When Al2 Co1 Cu3 (space group #12) is calculated with PET-OMat-S (machine-learned potential), the volume per atom is 13 Å³ per atom.

We ran HSE on the Au1 Pd1 Sb2 Sn6(100) surface (space group #5) (film thickness 17.4 Å) (remark: doubtful: the cells may differ in a second way, such as a distortion that only some of them made, so their differences needn't come from the stated change) and found that its work function is 4.3 eV.

When In1 Zr2 (space group #12) is calculated with optB88-vdW, the density of states within about 0.2 eV of the Fermi energy is 0.701 states/eV per atom.

When Co1 Ir1 La6 (space group #148) is calculated with GGA-PBEsol, the density of states within about 0.2 eV of the Fermi energy is 1.071 states/eV per atom.

When Al1 Fe6 Ga2 (space group #12) is calculated with PBEsol+DMFT, the largest long-lived d-shell local moment in the paramagnetic state is 1.735 μB and the instantaneous d-shell moment (maximum over sites) is 2.315 μB.

When a neutral vacancy on the Ti sublattice (V(Ti)) in Al2 Co1 Ir2 Mn1 Ti2 (space group #115) (periodic cell with 32 atoms) is calculated with SOGGA (remark: doubtful), the density of states within about 0.4 eV of the Fermi energy is 0.535 states/eV per atom, the spin polarization near the Fermi level is 46.95 %, the total spin magnetic moment of the cell is 8.001 μB and the maximum local spin moment is 3.308 μB.

We ran MACE-MPA-0 (machine-learned potential) on La1 O6 Sn2 (space group #121) and found that its formation energy from the elements is -2.0 eV atom⁻¹.

When the Ag6 Al1(0001) surface (space group #148) (film thickness 7.0 Å) is calculated with HSE (remark: doubtful), the density of states within about 0.2 eV of the Fermi energy is 0.298 states/eV per atom.